| Formula | Space group | System | Functional | Remark | d_min(Si–N), q = 0 [Å] |
|---|---|---|---|---|---|
| ScAl7N8 | Cm | interstitial Si, an ordered alloy | r²SCAN | this charge state isn't settled | 1.68 |